First-principles data

Within r2SCAN, substitutional Co on the Ni site in MgIrNiGa [F-43m, cubic] (substitution level 1/8) is found to have a density of states within about 0.4 eV of the Fermi energy of 0.362 states/eV per atom.
The neutral Mg self-interstitial in MgCr5S8 [I-4m2, tetragonal] (28-site supercell, all Δμ = 0 relative to the elemental phases) was studied in LDA (remark: doubtful: it includes the strain energy of another functional's geometry), where its E_form equals -0.46 eV.
Within r2SCAN, ZrTi5C6 [C2/m] is found to have a unit-cell parameter a of 5.390 Å, a cell parameter along the b axis of 9.336 Å and a c lattice constant of 5.388 Å.
Within HSE06, a neutral Rh vacancy (site 3 of 3) in Sr2Rh4PdSb3 [P-4m2, tetragonal] (30-atom simulation cell) is found to have a density of states within about 0.4 eV of the Fermi energy of 0.480 states/eV per atom.
A neutral Pd-on-vanadium antisite defect in VPd2NiGe2 [P-4m2, tetragonal] (24-site supercell, all Δμ = 0 relative to the elemental phases) was studied in PET-OMat-S (machine-learned potential), where its E_form equals -1.14 eV.
Within DD-RSH-CAM, a neutral Mn vacancy (site 2 of 3) in Mn3WO6 [R3, rhombohedral] (40-atom simulation cell) is found to have a computed largest Eg near the Fermi energy of 3.521 eV, a computed energy gap between occupied and unoccupied states of 3.521 eV, a M_tot per cell of 17 Bohr magnetons and a highest spin moment of any atom of 4.522 Bohr magnetons.
A neutral Zn vacancy in Ti5ZnAl4 [P4/mmm, tetragonal] (40-atom simulation cell) was studied in r2SCAN, where its average outward movement of the atoms coordinating the defect site equals -0.012 Å and its max. displacement of host atoms equals 0.056 Å.
Ir substituting for In (6-fold site) in In3Se4 [R-3m] (1 in 12) was studied in rev-vdW-DF2, where its density of states within about 0.4 eV of the Fermi energy equals 0.228 states/eV per atom.